First-principles data

Ta at an interstitial site (Ta_i) in C-type dysprosium sesquioxide was studied in r²SCAN (remark: the spin is unsure; a lower state may be missing; 4f moments left out), where its unpaired electrons (charge -1) equals 0.0, its local moment on the Ta atom (charge +4, in its PAW sphere) equals 0.51 μB, its local moment on the Ta atom (charge +3, in its PAW sphere) equals 1.11 μB, its local moment on the Ta atom (charge +2, in its PAW sphere) equals 1.63 μB, its local moment on the Ta atom (charge +1, in its PAW sphere) equals 1.04 μB and its local moment on the Ta atom (charge 0, in its PAW sphere) equals 0.43 μB.

Ni at an interstitial site (Ni_i) in c-boron nitride was studied in r²SCAN (remark: a lower state may be missing), where its unpaired electrons (charge +2) equals 2, its unpaired electrons (charge +1) equals 1, its unpaired electrons (charge 0) equals 0.0, its unpaired electrons (charge -2) equals 0.0, its local moment on the Ni atom (charge +2, in its PAW sphere) equals 1.23 μB and its local moment on the Ni atom (charge +1, in its PAW sphere) equals 0.39 μB.

Within r²SCAN, As on Mg's site in MgAl2O4 spinel (Fd-3m) is found to have a unpaired electrons (charge +3) of 0.0, a unpaired electrons (charge +1) of 0.0, a unpaired electrons (charge 0) of 1, a unpaired electrons (charge -1) of 0.0 and a local moment on the As atom (charge 0, in its PAW sphere) of 0.41 μB.

Within r²SCAN, a Mg-for-Ga substitution (Mg_Ga) in corundum-type gallium sesquioxide is found to have a unpaired electrons (charge +1) of 0.0, a unpaired electrons (charge 0) of 1 and a unpaired electrons (charge -1) of 0.0.